Computed values

[a calculation of effective masses (r2SCAN on HSE06+D3's structure, without spin-orbit coupling)] Cu3Sn4Te2I7 (P3m1) (remark: or more): heaviest principal electron mass = 50 m_0
[r2SCAN] CaH₄O₂Y₂ (I4/mmm) (remark: or more): heaviest principal electron mass = 50 m_0
[r2SCAN+rVV10] Br₃CrCs (C2/c) (remark: or more): heaviest principal electron mass = 50 m_0
[r2SCAN+D4] ScSiTe₃ (R3̄) (remark: or more): heaviest principal electron mass = 50 m_0
[r2SCAN] Ca₂CsO₁₀V₃ (P4/mmm) (remark: or more): heaviest principal electron mass = 50 m_0, largest principal effective mass of holes = 50 m_0
[r2SCAN] TlCrF4 (P4/mmm) (remark: or more): heaviest principal electron mass = 50 m_0
[r2SCAN+rVV10] I₂O₅Sc₂Sr₃ (Cmcm) (remark: or more): heaviest principal electron mass = 50 m_0, largest principal effective mass of holes = 50 m_0
[r2SCAN+D4] α-MoO₃ (Pnma) (remark: or more): heaviest principal electron mass = 50 m_0